ωB97M-V//ωB97X-D3(BJ) run on gaseous Rh(CH3S)F5 (remark: spin-contaminated; a ground state's spin is unsure; a species has a lower, rearranged form) finished: energy of the quartet relative to the doublet = 1.8 kJ/mol